tetragonal TiReFeCo (110) surface (P4mm, tetragonal), t_film = 8.3 Å / GGA-PBEsol / near-Fermi-level density of states (DOS, window half-width ≈ 0.2 eV) 1.274 states/eV per atom / spin polarization around the Fermi energy -15.39 % / highest spin moment of any atom 1.331 μB
monoclinic MoReS₄ (Cm, monoclinic), ultrathin sheet, 1L nanosheet / GGA-PBE / near-Fermi-level density of states (DOS, window half-width ≈ 0.2 eV) 0.502 states/eV per atom
WMo (Cmmm), (100) surface, 7.9 Å film / GGA-PBE / near-Fermi-level density of states (DOS, window half-width ≈ 0.2 eV) 1.334 states/eV per atom
tetragonal Cu₂TlTe₂ (100) surface (I4/mmm, tetragonal), t_film = 3.9 Å / r²SCAN / near-Fermi-level density of states (DOS, window half-width ≈ 0.2 eV) 0.435 states/eV per atom
Ni (001) surface, t_film = 13.9 Å / GGA-PBE / near-Fermi-level density of states (DOS, window half-width ≈ 0.2 eV) 1.644 states/eV per atom / spin polarization around the Fermi energy -80.34 % / highest spin moment of any atom 0.759 μB
famatinite-type Cu₃SbSe₄ (100) surface, t_film = 8.4 Å / GGA-PBEsol / near-Fermi-level density of states (DOS, window half-width ≈ 0.2 eV) 0.684 states/eV per atom
rhombohedral SnGe (0001) surface (R-3m, rhombohedral), 21.5 Å film with H-terminated surfaces / GGA-PBEsol / near-Fermi-level density of states (DOS, window half-width ≈ 0.2 eV) 0.034 states/eV per atom
monoclinic HfTiS₂Se₂ (P2/m, monoclinic) / GGA-PBE (remark: doubtful) / near-Fermi-level density of states (DOS, window half-width ≈ 0.2 eV) 0.137 states/eV per atom
tetragonal Mn₂CdSi (110) surface (P4/mmm, tetragonal), t_film = 3.9 Å / RPBE / near-Fermi-level density of states (DOS, window half-width ≈ 0.2 eV) 0.723 states/eV per atom / spin polarization around the Fermi energy -35.17 % / highest spin moment of any atom 3.215 μB
monoclinic WMo₃SeTe₇ (Pm, monoclinic), ultrathin sheet, 1L nanosheet / vdW-DF-cx / near-Fermi-level density of states (DOS, window half-width ≈ 0.2 eV) 0.277 states/eV per atom
monoclinic Ta₅MoC₆ (100) surface (C2/m, monoclinic), t_film = 14.1 Å / GGA-PBEsol / near-Fermi-level density of states (DOS, window half-width ≈ 0.2 eV) 0.339 states/eV per atom
hexagonal Pt₂Si₃ (P6₃/mmc, hexagonal) / r²SCAN / near-Fermi-level density of states (DOS, window half-width ≈ 0.2 eV) 0.265 states/eV per atom